DFT results

CuGa8 (space group I4/mmm)
functional: DFT-r2SCAN
real permittivity ε′ at 633 nm: -58
imaginary part of the dielectric constant at a wavelength of 633 nm: 21

La2NF (space group R-3m)
functional: DFT-r2SCAN
real permittivity ε′ at 633 nm: -7.0
imaginary part of the dielectric constant at a wavelength of 633 nm: 5.2

Ca2Cu3As4 (space group Ibam)
functional: DFT-r2SCAN
real permittivity ε′ at 633 nm: 5.2
imaginary part of the dielectric constant at a wavelength of 633 nm: 16

Hf2Ni (space group C2/m)
functional: DFT-r2SCAN
real permittivity ε′ at 633 nm: -2.1
imaginary part of the dielectric constant at a wavelength of 633 nm: 23

Sc4GeN2S (space group P-6m2)
functional: DFT-r2SCAN
real permittivity ε′ at 633 nm: 1.3
imaginary part of the dielectric constant at a wavelength of 633 nm: 9.2

Ti2Ni2Ga (space group P42/mnm)
functional: DFT-r2SCAN
real permittivity ε′ at 633 nm: -3.0
imaginary part of the dielectric constant at a wavelength of 633 nm: 32

Sr2Mg6Zn3 (space group P-62m)
functional: DFT-r2SCAN
real permittivity ε′ at 633 nm: -15
imaginary part of the dielectric constant at a wavelength of 633 nm: 6.3

NdCu4Au (space group F-43m)
functional: DFT-r2SCAN
real permittivity ε′ at 633 nm: 12
imaginary part of the dielectric constant at a wavelength of 633 nm: 14

CaPt6B4 (space group P-3m1)
functional: DFT-r2SCAN
real permittivity ε′ at 633 nm: -5.4
imaginary part of the dielectric constant at a wavelength of 633 nm: 16

WPd4Au (space group Pmmm)
functional: DFT-r2SCAN
real permittivity ε′ at 633 nm: -4.3
imaginary part of the dielectric constant at a wavelength of 633 nm: 31

Ti3Rh2Si3 (space group Cmcm)
functional: DFT-r2SCAN
real permittivity ε′ at 633 nm: 4.4
imaginary part of the dielectric constant at a wavelength of 633 nm: 23

Ti2NiIr9 (space group P4/mmm)
functional: DFT-r2SCAN
real permittivity ε′ at 633 nm: -1.7
imaginary part of the dielectric constant at a wavelength of 633 nm: 34